According to r2SCAN-L, CuAuPd2 in #123 has a ΔHf of -0.09 eV atom⁻¹.

According to PBEsol, In2AgAuNi in #156 has a ΔHf of -0.07 eV atom⁻¹.

According to r2SCAN, AlSi in #11 has a ΔHf of 0.27 eV atom⁻¹.

According to r2SCAN, ZnPb2Se3 in P-3m1 has a ΔHf of -0.58 eV atom⁻¹.

At the PBEsol level, AuRbSeS2 in #15 shows a ΔHf of -0.46 eV atom⁻¹.

At the PET-MAD-S 1.6 (machine-learned potential) level, SnPbSi2CGe3 in Cm shows a ΔHf of 0.34 eV atom⁻¹.

At the SevenNet-0 (machine-learned potential) level, Cu2NiLa in #166 shows a ΔHf of -0.20 eV atom⁻¹.

At the RPA@r2SCAN level, lithium borocarbide in #187 (remark: doubtful: it includes the strain energy of another functional's geometry) shows a ΔHf of -0.44 eV atom⁻¹.

According to HSE06, GaMg2Zr in #139 has a ΔHf of -0.12 eV atom⁻¹.

At the r2SCAN level, RhPt4Al5 in P4/mmm shows a ΔHf of -1.02 eV atom⁻¹.

At the r2SCAN+rVV10 level, HgSbO2I in #11 shows a ΔHf of -0.97 eV atom⁻¹.

At the WC level, AlSc2Si2 in #71 (remark: doubtful: it includes the strain energy of another functional's geometry) shows a ΔHf of -0.75 eV atom⁻¹.